Simulation summary

Pb5CdS3Te3 [P3m1] by evGW0@r2SCAN => energy at which optical absorption first reaches 10 per micrometre 1.654 eV, reflectivity at 589 nm 50.94 %, n(589 nm) 5.546, Im(ñ) at 589 nm 1.537, n(193 nm) 1.188, Im(ñ) at 193 nm 1.578
MgPbP2 [I-42d], +2.4% uniaxial strain along [001], other dimensions held by GAM => energy at which optical absorption first reaches 10 per micrometre 1.361 eV, reflectivity at 589 nm 35.17 %, n(589 nm) 3.166, Im(ñ) at 589 nm 1.476, n(193 nm) 1.530, Im(ñ) at 193 nm 2.213
TiSHCl [R3m] by mBJ => energy at which optical absorption first reaches 10 per micrometre 1.906 eV, reflectivity at 589 nm 29.03 %, n(589 nm) 3.126, Im(ñ) at 589 nm 0.771, n(193 nm) 1.609, Im(ñ) at 193 nm 1.602
CN2OTe2 [P212121] by HSE06+D3(BJ) => energy at which optical absorption first reaches 10 per micrometre 1.328 eV, reflectivity at 589 nm 32.01 %, n(589 nm) 3.052, Im(ñ) at 589 nm 1.240, n(193 nm) 1.755, Im(ñ) at 193 nm 0.940
orthorhombic Sb2S3 by r2SCAN+D3(BJ) => energy at which optical absorption first reaches 10 per micrometre 1.795 eV, reflectivity at 589 nm 43.84 %, n(589 nm) 4.754, Im(ñ) at 589 nm 0.869, n(193 nm) 1.122, Im(ñ) at 193 nm 1.904; vs lab value: refractive index 4.49 (stibnite, at 589.3 nm, lower of two directional values)
AuCuBi2O2S2 [P-4m2], at the lattice parameters of AgCuBi2O2S2 by revTPSS => energy at which optical absorption first reaches 10 per micrometre 1.417 eV, reflectivity at 589 nm 34.40 %, n(589 nm) 3.450, Im(ñ) at 589 nm 1.110, n(193 nm) 2.013, Im(ñ) at 193 nm 2.440
zinc-blende MgSe [F-43m], +1.5% biaxial strain in the (001) plane by mBJ => energy at which optical absorption first reaches 10 per micrometre 5.005 eV, reflectivity at 589 nm 12.13 %, n(589 nm) 2.069, Im(ñ) at 589 nm 0.000, n(193 nm) 2.844, Im(ñ) at 193 nm 1.890; vs lab value: unstrained MgSe (phase not stated): refractive index 2.44 (at 589 nm)
CuNbO3 [P2_1/c], -2% equibiaxial strain in (001) by GW (G0W0@r2SCAN) => energy at which optical absorption first reaches 10 per micrometre 1.937 eV, reflectivity at 589 nm 32.26 %, n(589 nm) 3.472, Im(ñ) at 589 nm 0.709, n(193 nm) 2.454, Im(ñ) at 193 nm 1.374
CaHfNb2O8 [I-4m2] by r²SCAN => energy at which optical absorption first reaches 10 per micrometre 4.834 eV, reflectivity at 589 nm 13.30 %, n(589 nm) 2.148, Im(ñ) at 589 nm 0.000, n(193 nm) 2.417, Im(ñ) at 193 nm 1.006
Al6NP4As [P3m1], at 4 GPa by MS1 => energy at which optical absorption first reaches 10 per micrometre 3.841 eV, reflectivity at 589 nm 23.86 %, n(589 nm) 2.907, Im(ñ) at 589 nm 0.074, n(193 nm) 2.050, Im(ñ) at 193 nm 2.725
Sr2ZrO2Te2 [I4/mmm] by mBJ => energy at which optical absorption first reaches 10 per micrometre 2.171 eV, reflectivity at 589 nm 25.98 %, n(589 nm) 3.013, Im(ñ) at 589 nm 0.421, n(193 nm) 2.032, Im(ñ) at 193 nm 2.021
Cs2Zn2AsP [P-6m2] by PBEsol => energy at which optical absorption first reaches 10 per micrometre 1.480 eV, reflectivity at 589 nm 33.51 %, n(589 nm) 3.407, Im(ñ) at 589 nm 1.037, n(193 nm) 1.383, Im(ñ) at 193 nm 1.669
YAlO2S [P4mm], -3.6% biaxial strain in the (001) plane, other dimensions held by TASK => energy at which optical absorption first reaches 10 per micrometre 5.779 eV, reflectivity at 589 nm 11.40 %, n(589 nm) 2.020, Im(ñ) at 589 nm 0.000, n(193 nm) 2.598, Im(ñ) at 193 nm 0.352
Ni2In-type SrF2 [P63/mmc], at 3 GPa by PBEsol => energy at which optical absorption first reaches 10 per micrometre 7.593 eV, reflectivity at 589 nm 5.958 %, n(589 nm) 1.646, Im(ñ) at 589 nm 0.000, n(193 nm) 1.851, Im(ñ) at 193 nm 0.008; vs lab value: SrF2 (Fm-3m) at ambient pressure: refractive index 1.459 (at 300 nm)
La2PbI2 [R-3m], -0.5% biaxial strain in the (001) plane by LDA => energy at which optical absorption first reaches 10 per micrometre 0.537 eV, reflectivity at 589 nm 27.83 %, n(589 nm) 2.443, Im(ñ) at 589 nm 1.298, n(193 nm) 1.100, Im(ñ) at 193 nm 1.829
Ca6W2N6O [R-3], at 9 GPa by DD-r2SCANH => energy at which optical absorption first reaches 10 per micrometre 2.740 eV, reflectivity at 589 nm 20.74 %, n(589 nm) 2.672, Im(ñ) at 589 nm 0.000, n(193 nm) 2.447, Im(ñ) at 193 nm 1.224
4H-SnS2 [P6_3mc], at 4 GPa by r2SCAN+D3(BJ) => energy at which optical absorption first reaches 10 per micrometre 2.555 eV, reflectivity at 589 nm 28.15 %, n(589 nm) 3.260, Im(ñ) at 589 nm 0.044, n(193 nm) 2.569, Im(ñ) at 193 nm 2.564; vs lab value: SnS2 (P-3m1) at ambient pressure: refractive index 2.85 (at 589 nm, middle principal value)
brownmillerite Ba2In2O5 by PBEsol => energy at which optical absorption first reaches 10 per micrometre 3.011 eV, reflectivity at 589 nm 17.06 %, n(589 nm) 2.379, Im(ñ) at 589 nm 0.236, n(193 nm) 2.250, Im(ñ) at 193 nm 1.073
K2CuAgHf2S6 [Amm2] by r²SCAN => energy at which optical absorption first reaches 10 per micrometre 2.558 eV, reflectivity at 589 nm 25.69 %, n(589 nm) 3.050, Im(ñ) at 589 nm 0.128, n(193 nm) 2.347, Im(ñ) at 193 nm 1.483
double perovskite LiLa2RuO6, -2.4% equibiaxial strain in (001) by r²SCAN => energy at which optical absorption first reaches 10 per micrometre 2.333 eV, reflectivity at 589 nm 25.00 %, n(589 nm) 2.997, Im(ñ) at 589 nm 0.087, n(193 nm) 2.472, Im(ñ) at 193 nm 1.298
6H-SiC [P6_3mc], shear strain of +2.25% between the [1-100] and [11-20] directions by HSE06 => energy at which optical absorption first reaches 10 per micrometre 5.672 eV, reflectivity at 589 nm 18.49 %, n(589 nm) 2.509, Im(ñ) at 589 nm 0.000, n(193 nm) 3.634, Im(ñ) at 193 nm 0.490; vs lab value: unstrained SiC (α, 6H, P63mc): refractive index 2.67
ZnPtO3 [Cmmm] by r2SCAN-L => energy at which optical absorption first reaches 10 per micrometre 2.266 eV, reflectivity at 589 nm 28.69 %, n(589 nm) 3.272, Im(ñ) at 589 nm 0.326, n(193 nm) 1.734, Im(ñ) at 193 nm 1.652
TiSn2S2Se4 [P3m1], at 3 GPa by HSE06 => energy at which optical absorption first reaches 10 per micrometre 1.726 eV, reflectivity at 589 nm 34.44 %, n(589 nm) 3.651, Im(ñ) at 589 nm 0.801, n(193 nm) 2.289, Im(ñ) at 193 nm 2.066
Pb3ZnSTe3 [R3m], at the lattice parameters of Cd3ZnSTe3 by r²SCAN (remark: doubtful: a control may not isolate what it is meant to, or may not be quite as described) => energy at which optical absorption first reaches 10 per micrometre 0.870 eV, reflectivity at 589 nm 41.09 %, n(589 nm) 3.650, Im(ñ) at 589 nm 1.778, n(193 nm) 1.071, Im(ñ) at 193 nm 2.156